Computed values

O1-NiO2 (P-3m1), +0.5% biaxial strain in the (0001) plane by GW (G0W0 from PBE) -> calculated band gap E_g 1.5 eV
monoclinic MgMnOS (Cm) by DFT (PBE) -> calculated band gap E_g 0.4 eV
trigonal AlBN2 (P-3m1) by PBE0@PBE -> calculated band gap E_g 4.3 eV
trigonal PbCdS2 (P3m1) by DFT (PBEsol) -> calculated band gap E_g 1.1 eV
orthorhombic LS2 (Ccc2) by HSE06@PBE -> calculated band gap E_g 7.1 eV
hexagonal molybdenum mononitride (P63/mmc), +1.6% [11-20] uniaxial strain by WC -> calculated band gap E_g 0.0 eV [experiment: unstrained MoN (hexagonal, ordered, P63mc): band gap 0 eV (a metal, no gap)]
calcite (calcium carbonate), +2.25% [1-100]/[0001] shear strain by DFT (PBEsol) -> calculated band gap E_g 5.0 eV
WZ gallium monoarsenide by hybrid DFT (HSE06) -> calculated band gap E_g 1.4 eV [experiment: GaAs (phase not stated): band gap 1.42 eV (298 K, direct, intrinsic)]
Sr2HfSnO6 (P4/mmm), at 8 GPa by HSE06@PBE -> calculated band gap E_g 4.7 eV
monoclinic MnFePd3Co3 (P2/m), under biaxial strain of +3% in the (010) plane by DFT (PBEsol) -> calculated band gap E_g 0.0 eV
Ti2N2ClBr, sheet, fixed Zr2N2ClBr cell by DFT (PBE) -> calculated band gap E_g 1.2 eV
hexagonal boron nitride, -0.75% [1-100] uniaxial strain by DFT (LDA) -> calculated band gap E_g 3.4 eV [experiment: unstrained BN (hexagonal, P63/mmc): band gap 6.4 eV (approximate)]
WV3SeTe7 (Pm), -0.5% biaxial strain in the (001) plane by DFT (r2SCAN) -> calculated band gap E_g 0.0 eV
orthorhombic Si2GeO6 (C222), under biaxial strain of +2% in the (001) plane, other dimensions fixed by HSE06@PBE -> calculated band gap E_g 6.4 eV
Na3As-type trisodium antimonide, under biaxial strain of +2.4% in the (11-20) plane by HSE06@PBE -> calculated band gap E_g 0.9 eV [experiment: Na3Sb (hexagonal, P63/mmc): band gap 1.1 eV (n-type photocathode)]
ScGaN2 (P-4m2) by HSEsol -> calculated band gap E_g 3.1 eV